First-principles data

We ran HSE06 fit to orders on PbMn2O6 in P-31m, trigonal (transition: either) and found that its paramagnetic Curie temperature θ_p by energy-mapping analysis with HSE06 is 60 K.